Calculated properties

At the LDA level, a sheet of ordered In0.25Ga0.75Se (space group #8) (number of layers: 1) shows an electron band mass of 0.15 m0.
At the GGA-PBE level, Li6AsPO8 (space group #6) shows an electron band mass of 0.76 m0.
At the GGA-PBEsol level, CsBaI3 (space group #62) (remark: doubtful: a label or description may not fit the structure that was computed) shows an electron band mass of 0.94 m0.
At the GGA-PBEsol level, Na3Li3Cl4I2 (space group #10) shows an electron band mass of 0.40 m0.
At the PBEsol+D3 level, Mg2CdZnO4 (space group #156) shows an electron band mass of 0.23 m0.
At the LDA level, Sc3B2Al3N8 (space group #6) shows an electron band mass of 0.52 m0.
At the r²SCAN level, ScTaN2O (space group #65) shows an electron band mass of 0.43 m0.
At the GGA-PBEsol level, YSc4Al3N8 (space group Pm) shows an electron band mass of 0.28 m0.
According to GGA-PBEsol, YTaO4 (space group I-4m2) (remark: doubtful) has an electron band mass of 0.49 m0.
According to optB88-vdW, a sheet of Bi2Sb2SeSTe4 (space group #8) (number of layers: 1) has an electron band mass of 0.11 m0.
According to r²SCAN, MgHgZn2S4 (space group #6) has an electron band mass of 0.17 m0.
At the GGA-PBEsol level, Mg2CdPbF8 (space group #139) (remark: doubtful) shows an electron band mass of 1.98 m0.
According to GGA-PBE, BaSr3F4Cl4 (space group #107) has an electron band mass of 0.60 m0.
At the LDA level, SnZnSe2 (space group #160) (remark: doubtful: the gap is so narrow that the bands may be inverted) shows an electron band mass of 0.31 m0.
At the LAK level, Ga2AlAs2Sb (space group Imm2) (remark: doubtful) shows an electron band mass of 0.10 m0.
According to LDA, a sheet of 1T-SnSe2 (4-layer) has an electron band mass of 0.34 m0.
According to GGA-PBE, Ti2GeO6 (space group C222) (remark: doubtful) has an electron band mass of 1.58 m0.
According to GGA-PBEsol, Mg4SnGeSi2N8 (space group #1) has an electron band mass of 0.29 m0.
At the r2SCAN+rVV10 level, a sheet of SnHfO3 (space group #148) (number of layers: 1) (remark: doubtful) shows an electron band mass of 3.58 m0.
According to r2SCAN+D3(BJ), a sheet of Sb2S3 (space group #166) (2-layer) has an electron band mass of 0.16 m0.
At the RPBE+D3 level, Bi2InSbTe6 (space group #6) (remark: doubtful: the gap is so narrow that the bands may be inverted) shows an electron band mass of 0.20 m0.
According to WC, Ca6AsNSb2 (space group #225) has an electron band mass of 0.21 m0.
According to GGA-PBEsol, LuNbO4 (space group #4) has an electron band mass of 1.97 m0.
At the LDA level, Sb6SSe4Te4 (space group Cm) (remark: doubtful: the gap is so narrow that the bands may be inverted) shows an electron band mass of 0.27 m0.